DFT results

PBEsol gives diffusion of the Si self-interstitial along the coincidence interface of Si-terminated CoSi2(111) with Ta-terminated WC-type TaN(0001) (near-coincidence 7:12 cell, rotated through 10.9°, TaN layer under -2.2% and -2.2% in-plane strain) (remark: the same calculation in r2SCAN missed its lab check; an idealized interface; may depend on the cell's width; the defect's lowest form includes an antisite, and might come apart) a segregation energy from the same defect in bulk CoSi2 (negative if bound) of -0.61 eV.